Computed values

When rhombohedral Cs2MgS2O6 in R-3m, rhombohedral is calculated with PBEsol, the modulus of rigidity (Hill average) is 22.33 GPa, the E_Hill is 53.44 GPa, the C11 is 114.2 GPa, the C12 is 37.49 GPa and the C13 is 14.64 GPa.
When orthorhombic MgZn2O3 in Imm2, orthorhombic (under uniaxial strain of +2.4% in the [001] direction) is calculated with vdW-DF2, the volume is 13 Å³/atom.
When TiMoSeTe3 in P3m1 is calculated with vdW-DF-cx (remark: doubtful: it includes the strain energy of another functional's geometry), the enthalpy of formation is -0.5 eV atom⁻¹.
When rhombohedral SnZrO3 in R3m, rhombohedral (-1% (0001) biaxial strain) is calculated with PBEsol, the total (electronic + ionic) dielectric constant is 25.
When hexagonal MnP in P63/mmc, hexagonal is calculated with PBEsol (remark: not the ground state), the net spin moment is 0.6 μB per atom. Experimentally, MnP (MnP type, Pnma) has a saturation moment per atom of 0.65 μB (saturation magnetisation).
We ran PBE on chalcopyrite LiInS2 and found that its m_e* is 0.31 mₑ.
We ran r2SCAN on HfNb3N4 in Pm-3m and found that its volume is 11 Å³/atom.
When rhombohedral NaBiS2 in R-3m, rhombohedral is calculated with r²SCAN+D3(BJ), the m_e* is 0.27 mₑ.
We ran PET-MAD-S 1.6 (machine-learned potential) on trigonal AuGaSe2 in P3m1, trigonal and found that its C11 is 29.54 GPa, its C12 is 15.54 GPa, its C13 is -1.83 GPa, its C33 is 66.45 GPa and its C44 is -8.02 GPa.
When a sheet of SnPtS3Se (+1.5% uniaxial strain along a shortest lattice vector) is calculated with MACE-MPA-0+D3(BJ) (machine-learned potential), the E_strain is 1.839 meV per atom and the in-plane uniaxial stress (+ tensile, − compressive) is 1.031 N/m.
We ran PBE on monoclinic AgAlMo2O8 in P2, monoclinic and found that its lattice parameter a is 4.727 Å, its b lattice parameter is 5.821 Å, its lattice parameter c is 5.004 Å, its mass density is 5.485 g/cc, its mean NN distance is 1.871 Å and its interaxial angle β in the conventional cell is 90.36 degrees.
When InGaAl2P4 in Cm is calculated with PBEsol, the volume is 21 Å³/atom.